Formula; Symmetry; Case; Functional; Volume [Å³ per atom]
TiCoGa₂; No. 63; -; PET-OMat-S (machine-learned potential); 14.4
TiRu₃; No. 221; -; MS-PBEl; 14.0
TiAl₇; No. 225; (001) plane strained biaxially by +2%; PET-OMat-S (machine-learned potential); 16.6
Sr3Al2O6; I4/mmm; +2.4% biaxial strain in the (100) plane; SevenNet-0 (machine-learned potential); 13.6
CaCdPH; No. 186; (0001) plane strained biaxially by +2%; hybrid DFT (HSE06); 19.6
Ir₆ZnAl₅; No. 65; -; DFT (r2SCAN); 13.4
CuSb; No. 11; under an applied pressure of 8 GPa; SevenNet-0 (machine-learned potential); 17.6
Cd₃NbAu₄; No. 123; -; HISS; 18.3